Computed values

SbAsO4 in P21/c
functional: r2SCAN
mean atoms-in-molecules (AIM) charge on Sb: 2.12 e
mean atoms-in-molecules (AIM) charge on As: 2.82 e
mean atoms-in-molecules (AIM) charge on O: -1.24 e

Zn4Au3Pd in Pmma
functional: r2SCAN
number of 4d electrons per palladium atom in filled states: 9.6
mean energy of the filled palladium 4d states measured from the Fermi level: -3.14 eV
number of 5d electrons per gold atom in filled states: 9.8
mean energy of the filled gold 5d states measured from the Fermi level: -5.17 eV
number of 3d electrons per zinc atom in filled states: 10
mean energy of the filled zinc 3d states measured from the Fermi level: -7.80 eV

UHgCaBr6 in P-31c
functional: r²SCAN+rVV10
me* in the ab plane: 13 m_0
electron effective mass along the c axis: 16 m_0

SnFr6Cl8 in R-3
functional: r2SCAN
r2SCAN gap without SOC: 4.06 eV

CuZnP2O7 in P-1
functional: r2SCAN
distance between the nearest phosphorus and oxygen atoms: 1.50 Å
distance between the nearest copper and oxygen atoms: 1.89 Å
distance between the nearest zinc and oxygen atoms: 1.97 Å

Ge2Sb2Se5 in P-3m1
functional: r²SCAN+rVV10 shifted to the HSE06 gap
ordinary refractive index at 589 nm: 5.11
index of refraction for c-polarized light (589 nm): 6.85

RhBa5Br5 in C2/m
functional: r²SCAN+rVV10
mean atoms-in-molecules (AIM) charge on Ba: 1.29 e
mean atoms-in-molecules (AIM) charge on Rh: -2.24 e
mean atoms-in-molecules (AIM) charge on Br: -0.84 e

GaInSr in C2/m
functional: r2SCAN
theoretical bandgap: 0.00 eV

Pt5Ag2ZnB2 in P4/mbm
functional: r2SCAN
L*: 78
CIELAB red-green coordinate a*: 1
colour coordinate b*: 2
C*: 3

W3Te2Se4 in P-6m2
functional: r²SCAN+rVV10
conduction-band effective mass: 0.48 m_0

V6ScGe6 in P6/mmm
functional: r2SCAN
ratio of absorption cross-section to particle volume for a small sphere suspended in water at wavelengths of 400 to 700 nm: 13 μm²/μm³
ratio of absorption cross-section to particle volume for a small sphere suspended in water at wavelengths of 700 to 1350 nm: 4.9 μm²/μm³

Pu3AlRb2O12 in C2/m
functional: r²SCAN+U
number of 4p electrons per rubidium atom in filled states: 6.0
Rb 4p-band center vs. VBM (occupied states): -9.52 eV
number of 3p electrons per aluminum atom in filled states: 0.6
Al 3p-band center vs. VBM (occupied states): -4.48 eV
number of 6d electrons per plutonium atom in filled states: 1.6
Pu 6d-band center vs. VBM (occupied states): -3.51 eV

MgEr2Ge2 in P4/mbm
functional: r2SCAN
NN Ge–Ge separation: 2.51 Å
distance between the nearest magnesium and germanium atoms: 2.84 Å
distance between the nearest erbium and germanium atoms: 2.91 Å

SnPt3Sr2 in R-3m
functional: r2SCAN
D(EF): 0.51 per eV per atom

Al3CuNi2 in P4/mmm
functional: r2SCAN
mean Ni Bader volume: 18.1 Å^3
mean Cu Bader volume: 17.3 Å^3
mean Al Bader volume: 6.3 Å^3

MnCrWV in F-43m
functional: r2SCAN
modulus of rigidity (G): 131 GPa
modulus of elasticity: 321 GPa
Poisson's ratio: 0.23
D_calc: 11 g/cc
bulk modulus −V(∂P/∂V): 195 GPa
universal anisotropy factor AU: 0.28

Cr4MgSe8 in F-43m
functional: r2SCAN
D(EF): 0.16 per eV per atom

CaMgPtSn in Cmc21
functional: r2SCAN
Im ε_inter at ħω = 3 eV: 14
Im ε_inter at ħω = 5 eV: 4.5

GaIrMg2Sr in P4/mmm
functional: r2SCAN
D(EF): 0.31 per eV per atom

Ga2Rh2Mg in P4/mbm
functional: r2SCAN
rhodium 4d density of states at the Fermi energy per eV per rhodium atom: 0.35
gallium 4s density of states at the Fermi energy per eV per gallium atom: 0.022
gallium 4p density of states at the Fermi energy per eV per gallium atom: 0.23

Sc4Ir3Pd in P4/mmm
functional: r2SCAN
reflectance at 450 nm: 34 %
reflectance at 550 nm: 51 %
reflectance at 633 nm: 63 %
reflectance at 650 nm: 64 %

NiVB2 in Pnma
functional: r2SCAN
unscreened free-carrier plasma energy ħω_p: 2.79 eV
lowest bare plasma energy over all polarisations: 1.81 eV
lowest bulk plasmon energy: 23.16 eV
solar absorptance αs (opaque): 42 %
T_lum (film thickness 10 nm): 25 %
hyperbolic bandwidth: 0.00 eV

Hf2Ag3Au in P4mm
functional: r2SCAN
volume: 18.4 Å3/atom

Sn2Lu2Ca2O in I4/mmm
functional: r2SCAN
magnitude of e²qQ/h at the Lu site: 816 MHz
highest nuclear quadrupole resonance frequency of lutetium: 175 MHz
main component Vzz of the EFG tensor at Sn: -2.79 ×10²¹ V/m²
Sn quadrupolar asymmetry parameter ηQ: 0.00
main component Vzz of the EFG tensor at O: 0.75 ×10²¹ V/m²
O quadrupolar asymmetry parameter ηQ: 0.00